Calculated properties

When the gas-phase dissociative ionization e⁻ + MgCp(NCO) → MgCp + NCO⁺ + 2 e⁻ is calculated with CCSD(T)//ωB97X-D3(BJ) (remark: not checked against measurements), the thermochemical reaction threshold ΔE(0 K) is 16.61 eV. When the gas-phase dissociative electron attachment e⁻ + Mg(SiMe3)2 → Mg(SiMe3) + SiMe3⁻ is calculated with r2SCAN-D4//ωB97X-D3(BJ) (remark: not checked against measurements), the thermochemical reaction threshold ΔE(0 K) is 1.37 eV. We ran CCSD(T)//ωB97X-D3(BJ) on the gas-phase dipolar dissociation e⁻ + TiCl4(PH3) → TiCl4⁻ + PH3⁺ + e⁻ (remark: not checked against measurements; some of this molecule's thresholds have a large triples correction) and found that its thermochemical reaction threshold ΔE(0 K) is 7.24 eV. We ran CCSD(T)//ωB97X-D3(BJ) on the gas-phase dissociative ionization e⁻ + AlCl3(PMe3) → AlCl3⁺ + PMe3 + 2 e⁻ (remark: not checked against measurements) and found that its thermochemical reaction threshold ΔE(0 K) is 13.08 eV. When the gas-phase dissociative ionization e⁻ + TeCl(OtBu) → Te(OtBu)⁺ + Cl + 2 e⁻ is calculated with CCSD(T)//ωB97X-D3(BJ) (remark: not checked against measurements), the thermochemical reaction threshold ΔE(0 K) is 10.66 eV. When the gas-phase dissociative ionization e⁻ + Ge(hmds)2 → Ge(hmds)⁺ + hmds + 2 e⁻ (hmds: bis(trimethylsilyl)amido) is calculated with PBE0-D3(BJ)//ωB97X-D3(BJ) (remark: not checked against measurements), the thermochemical reaction threshold ΔE(0 K) is 9.13 eV. We ran r2SCAN-D4//ωB97X-D3(BJ) on the gas-phase dissociative ionization e⁻ + Hf(MeCp)(NMe2) → Hf(MeCp) + NMe2⁺ (rearranged) + 2 e⁻ (remark: not checked against measurements; a ground state's spin is unsure) and found that its thermochemical reaction threshold ΔE(0 K) is 9.74 eV. When the gas-phase dissociative electron attachment e⁻ + YPhCl2 → YCl2 + Ph⁻ is calculated with PBE0-D3(BJ)//ωB97X-D3(BJ) (remark: not checked against measurements), the thermochemical reaction threshold ΔE(0 K) is 2.41 eV.